DFT results

When Si on Hf's site next to Si on Hf's site in monoclinic HfO2 (space group P21/c) (net spin 1 μB at charge -1 and 0 μB at charge -2) is calculated with DD-r²SCAN (remark: one charge is never the lowest (negative U); such barriers missed their lab check, and real ones can be far lower), the ΔE_b for electron capture, q = -1 (classical, from potential energy curves along the configuration coordinate) is 0.00 eV and the Marcus-theory energy barrier to electron capture, initial charge -1 is 0.00 eV. When V_Ga-S_O in β-Ga2O3 (space group No. 12) (Ga site with 4 O neighbours at a mean 1.84 Å and O site with 3 Ga neighbours at a mean 1.91 Å, magnetic moment 1 μ_B at q = -2 and 0 μ_B at q = -3) is calculated with DD-r²SCAN (remark: one charge is never the lowest (negative U); such barriers missed their lab check, and real ones can be far lower), the ΔE_b for electron capture, q = -2 (classical, from potential energy curves along the configuration coordinate) is 0.17 eV and the Marcus-theory energy barrier to electron capture, initial charge -2 is 0.16 eV. When a Hg_Sn center in cassiterite (SnO2) (net magnetization 1 μB (q = -1), 0 μB (q = -2)) is calculated with DFT-HSE06 (remark: from an extrapolated curve; such barriers missed their lab check, and real ones can be far lower), the classical hole-capture energy barrier from the crossing of the configuration-coordinate curves, initial charge -2 is 0.81 eV. When a Rh_Ga center in 3C-GaP (net magnetization 1 μB (q = +1), 0 μB (q = 0)) is calculated with HISS (remark: the spin is unsure; a lower electronic state was found; the carrier changes its orbital on the way; such barriers missed their lab check, and real ones can be far lower), the classical hole-capture energy barrier from the crossing of the configuration-coordinate curves, initial charge 0 is 0.09 eV and the non-radiative hole-capture barrier by Marcus theory, starting from charge state 0 is 0.07 eV. When V_O-La_Zr in HfZrO4 (space group No. 7) (O site, 1 Hf + 2 Zr neighbours at a mean 2.11 Å, net moment 1 μB at charge +2 and 0 μB at charge +1) is calculated with DD-r²SCAN (remark: such barriers missed their lab check, and real ones can be far lower), the ΔE_b for electron capture, q = +2 (classical, from potential energy curves along the configuration coordinate) is 2.40 eV. We ran DD-r²SCAN on a Hg_Ge center in rutile GeO2 (net magnetization 1 μB (q = +1), 2 μB (q = 0)) (remark: such barriers missed their lab check, and real ones can be far lower) and found that its ΔE_b for electron capture, q = +1 (classical, from potential energy curves along the configuration coordinate) is 1.81 eV and its non-radiative hole-capture barrier by Marcus theory, starting from charge state 0 is 0.00 eV. We ran HISS on Pt on Si's site next to interstitial F in diamond cubic Si (space group Fd-3m) (net spin 1 μB at charge 0 and 0 μB at charge -1, in a metastable form at charge -1) (remark: such barriers missed their lab check, and real ones can be far lower) and found that its ΔE_b for electron capture, q = 0 (classical, from potential energy curves along the configuration coordinate) is 0.02 eV, its Marcus-theory energy barrier to electron capture, initial charge 0 is 0.02 eV and its non-radiative hole-capture barrier by Marcus theory, starting from charge state -1 is 1.78 eV. When Ni on Zr's site in monoclinic ZrO2 (space group P21/c) (net spin 2 μB at charge 0 and 1 μB at charge -1) is calculated with HISS (remark: the same atoms are lower as another defect; a lower electronic state was found; from an extrapolated curve; such barriers missed their lab check, and real ones can be far lower), the ΔE_b for electron capture, q = 0 (classical, from potential energy curves along the configuration coordinate) is 1.90 eV. We ran DFT-HSE06 on H_i-Zn_Al in alpha-Al2O3 (space group No. 167) (net magnetization 2 μB (q = +2), 1 μB (q = +1)) (remark: it has rearranged away from the named sites; one vibration describes it poorly; such barriers missed their lab check, and real ones can be far lower) and found that its classical hole-capture energy barrier from the crossing of the configuration-coordinate curves, initial charge +1 is 0.25 eV. When Ga on In's site next to a vacancy of In in bixbyite In2O3 (space group Ia-3) (on the In site with 6 O neighbours at a mean 2.19 Å and the In site with 6 O neighbours at a mean 2.19 Å, net spin 2 μB at charge +1 and 1 μB at charge 0) is calculated with DFT-r2SCAN (remark: the same atoms are lower as another defect; the host also self-traps holes; such barriers missed their lab check, and real ones can be far lower), the classical hole-capture energy barrier from the crossing of the configuration-coordinate curves, initial charge 0 is 0.01 eV and the non-radiative hole-capture barrier by Marcus theory, starting from charge state 0 is 0.01 eV. When a Re_Al center in 2H-AlN (total magnetic moment 4 μB for q = 0 and 5 μB for q = -1, metastable configuration at q = 0) is calculated with DFT-r2SCAN (remark: from an extrapolated curve; such barriers missed their lab check, and real ones can be far lower), the classical hole-capture energy barrier from the crossing of the configuration-coordinate curves, initial charge -1 is 2.15 eV. When V_Ga-Mg_Ga in wurtzite GaN (space group No. 186) (net magnetization 3 μB (q = -1), 2 μB (q = -2)) is calculated with DD-r²SCAN (remark: the spin is unsure; the pair isn't bound at some charges; from an extrapolated curve; such barriers missed their lab check, and real ones can be far lower), the ΔE_b for electron capture, q = -1 (classical, from potential energy curves along the configuration coordinate) is 0.55 eV. When a Co_Y center in bixbyite Y2O3 (6-coordinate Y site, mean Y–O bond length 2.28 Å, spin-only moments 4 μB (charge 0) and 3 μB (charge -1)) is calculated with HISS (remark: the carrier changes its orbital on the way; a real capture probably passes through an excited state; such barriers missed their lab check, and real ones can be far lower), the ΔE_b for electron capture, q = 0 (classical, from potential energy curves along the configuration coordinate) is 1.61 eV and the Marcus-theory energy barrier to electron capture, initial charge 0 is 1.53 eV. We ran DFT-HSE06 on P_Si-Mg_Si in quartz (SiO2) (space group No. 154) (net magnetization 1 μB (q = -2), 0 μB (q = -3)) (remark: one charge is never the lowest (negative U); the pair isn't bound at some charges; an unsure charge correction; one vibration describes it poorly; such barriers missed their lab check, and real ones can be far lower) and found that its ΔE_b for electron capture, q = -2 (classical, from potential energy curves along the configuration coordinate) is 0.56 eV, its Marcus-theory energy barrier to electron capture, initial charge -2 is 0.24 eV and its non-radiative hole-capture barrier by Marcus theory, starting from charge state -3 is 1.22 eV. When a Cu_Si center in zinc-blende SiGe (chemically ordered alloy, total spin moment of 1 μ_B in the 0 charge state and 0 μ_B in the -1 charge state) is calculated with DD-r²SCAN (remark: the spin is unsure; a lower electronic state was found; from an extrapolated curve; such barriers missed their lab check, and real ones can be far lower), the ΔE_b for electron capture, q = 0 (classical, from potential energy curves along the configuration coordinate) is 0.80 eV. When H_i-In_Zn in wurtzite ZnO (space group No. 186) (total magnetic moment 1 μB for q = +1 and 0 μB for q = 0, metastable configuration at q = +1) is calculated with HISS (remark: one charge is never the lowest (negative U); the pair isn't bound at some charges; such barriers missed their lab check, and real ones can be far lower), the ΔE_b for electron capture, q = +1 (classical, from potential energy curves along the configuration coordinate) is 0.02 eV, the Marcus-theory energy barrier to electron capture, initial charge +1 is 0.05 eV, the classical hole-capture energy barrier from the crossing of the configuration-coordinate curves, initial charge 0 is 0.21 eV and the non-radiative hole-capture barrier by Marcus theory, starting from charge state 0 is 0.06 eV. We ran DFT-HSE06 on Cl on Se's site in 2H-WSe2 (space group P63/mmc) (net spin 0 μB at charge +1 and 1 μB at charge 0) (remark: from an extrapolated curve; such barriers missed their lab check, and real ones can be far lower) and found that its ΔE_b for electron capture, q = +1 (classical, from potential energy curves along the configuration coordinate) is 0.00 eV. We ran DFT-HSE06 on O_i-O_i in InGaZnO4 (space group No. 10) (no cation disorder, net spin moment per supercell 1 μB in charge state -1 and 0 μB in charge state -2) (remark: one charge is never the lowest (negative U); the pair isn't bound at some charges; from an extrapolated curve; such barriers missed their lab check, and real ones can be far lower) and found that its classical hole-capture energy barrier from the crossing of the configuration-coordinate curves, initial charge -2 is 0.29 eV. When Tc on In's site in zinc-blende InP (space group F-43m) (net spin 2 μB at charge +2 and 1 μB at charge +1) is calculated with DFT-HSE06 (remark: such barriers missed their lab check, and real ones can be far lower), the classical hole-capture energy barrier from the crossing of the configuration-coordinate curves, initial charge +1 is 0.01 eV and the non-radiative hole-capture barrier by Marcus theory, starting from charge state +1 is 0.01 eV. When an Ag_Ga center in zinc-blende GaAs (space group No. 216) (net magnetization 1 μB (q = -1), 0 μB (q = -2)) is calculated with HISS (remark: such barriers missed their lab check, and real ones can be far lower), the ΔE_b for electron capture, q = -1 (classical, from potential energy curves along the configuration coordinate) is 1.28 eV, the Marcus-theory energy barrier to electron capture, initial charge -1 is 1.57 eV and the non-radiative hole-capture barrier by Marcus theory, starting from charge state -2 is 0.54 eV. We ran DFT-HSE06 on a Co_Ti center in anatase TiO2 (space group No. 141) (total magnetic moment 3 μB for q = +2 and 2 μB for q = +1, metastable configuration at q = +1) (remark: the same atoms are lower as another defect; the spin is unsure; the carrier changes its orbital on the way; from an extrapolated curve; such barriers missed their lab check, and real ones can be far lower) and found that its ΔE_b for electron capture, q = +2 (classical, from potential energy curves along the configuration coordinate) is 1.13 eV. When Ru on Ti's site in tetragonal SrTiO3 (space group I4/mcm) (net spin 3 μB at charge +1 and 2 μB at charge 0) is calculated with HISS (remark: depends on the cell's size; may include a distortion of the host itself; from an extrapolated curve; such barriers missed their lab check, and real ones can be far lower), the ΔE_b for electron capture, q = +1 (classical, from potential energy curves along the configuration coordinate) is 0.21 eV. We ran DD-r²SCAN on a vanadium-on-Si substitution next to a Sc-on-Si substitution in 4H-SiC (space group No. 186) (both on k sites of Si, spin moment 0 μB in charge state 0 and 1 μB in charge state -1, metastable in charge state 0) (remark: such barriers missed their lab check, and real ones can be far lower) and found that its ΔE_b for electron capture, q = 0 (classical, from potential energy curves along the configuration coordinate) is 1.52 eV, its Marcus-theory energy barrier to electron capture, initial charge 0 is 1.43 eV, its classical hole-capture energy barrier from the crossing of the configuration-coordinate curves, initial charge -1 is 1.42 eV and its non-radiative hole-capture barrier by Marcus theory, starting from charge state -1 is 1.27 eV. When C_N-B_Si in β-Si3N4 (N sublattice position coordinated by 3 Si atoms, mean separation 1.74 Å, total spin magnetization 1 μB (charge state -1), 0 μB (charge state -2), metastable state of the -1 defect) is calculated with DFT-r2SCAN (remark: the pair isn't bound at some charges; such barriers missed their lab check, and real ones can be far lower), the ΔE_b for electron capture, q = -1 (classical, from potential energy curves along the configuration coordinate) is 1.08 eV, the Marcus-theory energy barrier to electron capture, initial charge -1 is 0.98 eV and the non-radiative hole-capture barrier by Marcus theory, starting from charge state -2 is 1.02 eV. When a Mn_Si center in Si2N2O (space group No. 36) (net magnetization 2 μB (q = +1), 3 μB (q = 0)) is calculated with HISS (remark: such barriers missed their lab check, and real ones can be far lower), the classical hole-capture energy barrier from the crossing of the configuration-coordinate curves, initial charge 0 is 0.00 eV and the non-radiative hole-capture barrier by Marcus theory, starting from charge state 0 is 0.00 eV. When Bi replacing Al in rhombohedral AlLaO3 (total spin moment of 0 μB in the +2 charge state and 1 μB in the +1 charge state) is calculated with DD-r²SCAN (remark: one charge is never the lowest (negative U); such barriers missed their lab check, and real ones can be far lower), the ΔE_b for electron capture, q = +2 (classical, from potential energy curves along the configuration coordinate) is 0.21 eV, the Marcus-theory energy barrier to electron capture, initial charge +2 is 0.26 eV, the classical hole-capture energy barrier from the crossing of the configuration-coordinate curves, initial charge +1 is 1.20 eV and the non-radiative hole-capture barrier by Marcus theory, starting from charge state +1 is 0.82 eV. When a Sb_Hf center in HfSiO4 (space group No. 141) (net magnetization 1 μB (q = 0), 0 μB (q = -1)) is calculated with DFT-HSE06 (remark: one charge is never the lowest (negative U); such barriers missed their lab check, and real ones can be far lower), the ΔE_b for electron capture, q = 0 (classical, from potential energy curves along the configuration coordinate) is 1.59 eV, the Marcus-theory energy barrier to electron capture, initial charge 0 is 1.82 eV, the classical hole-capture energy barrier from the crossing of the configuration-coordinate curves, initial charge -1 is 1.16 eV and the non-radiative hole-capture barrier by Marcus theory, starting from charge state -1 is 0.84 eV. We ran HISS on interstitial N in BN (space group F-43m) (net spin 2 μB at charge +1 and 1 μB at charge 0) (remark: such barriers missed their lab check, and real ones can be far lower) and found that its classical hole-capture energy barrier from the crossing of the configuration-coordinate curves, initial charge 0 is 0.96 eV and its non-radiative hole-capture barrier by Marcus theory, starting from charge state 0 is 0.81 eV. We ran DFT-r2SCAN on Sn on La's site in hexagonal La2O3 (space group P-3m1) (net spin 0 μB at charge +1 and 1 μB at charge 0, in a metastable form at charge +1) (remark: one charge is never the lowest (negative U); such barriers missed their lab check, and real ones can be far lower) and found that its ΔE_b for electron capture, q = +1 (classical, from potential energy curves along the configuration coordinate) is 0.15 eV and its Marcus-theory energy barrier to electron capture, initial charge +1 is 0.18 eV.